NaLiNb$_2$O$_6$ (space group R3)
functional: SevenNet-l3i5 (machine-learned potential)
energy of mixing from LiNbO3 and NaNbO3 in the R-3 structure: 7.515 meV/atom